{"formula": "Ba3Pt4Al4", "sg": "Cmcm", "xc": "r2SCAN", "DOS at EF with SOC [per eV per atom]": 0.47}
{"formula": "Y2Ni3PtGa2", "sg": "P3m1", "xc": "r2SCAN", "DOS at EF with SOC [per eV per atom]": 0.51}
{"formula": "Zn3LaSb3", "sg": "#194", "xc": "r2SCAN+rVV10", "DOS at EF with SOC [per eV per atom]": 0.04}
{"formula": "ZnHf2Si", "sg": "#11", "xc": "r2SCAN", "DOS at EF with SOC [per eV per atom]": 0.50, "E_coh (SOC) [eV atom⁻¹]": 5.14}
{"formula": "InIrSr3", "sg": "#59", "xc": "r2SCAN", "DOS at EF with SOC [per eV per atom]": 0.78}
{"formula": "Hf5Co4Pt", "sg": "P4/mmm", "xc": "r2SCAN", "DOS at EF with SOC [per eV per atom]": 0.53, "E_coh (SOC) [eV atom⁻¹]": 5.91}
{"formula": "Nb6Ta5Sb", "sg": "#71", "xc": "r2SCAN", "DOS at EF with SOC [per eV per atom]": 1.15}
{"formula": "Al4Au3IrY2", "sg": "#115", "xc": "r2SCAN", "DOS at EF with SOC [per eV per atom]": 0.48}
{"formula": "Ru5V2HfB2", "sg": "#127", "xc": "r2SCAN", "DOS at EF with SOC [per eV per atom]": 0.26, "E_coh (SOC) [eV atom⁻¹]": 6.20}
{"formula": "La4GaSbO", "sg": "Cmcm", "xc": "r2SCAN+rVV10", "DOS at EF with SOC [per eV per atom]": 0.65}
{"formula": "Pt4MgSc2Y", "sg": "#166", "xc": "r2SCAN", "DOS at EF with SOC [per eV per atom]": 0.56, "E_coh (SOC) [eV atom⁻¹]": 5.45}
{"formula": "ordered Hf0.5Ti0.5C", "sg": "#123", "xc": "r2SCAN", "DOS at EF with SOC [per eV per atom]": 0.13, "E_coh (SOC) [eV atom⁻¹]": 7.44}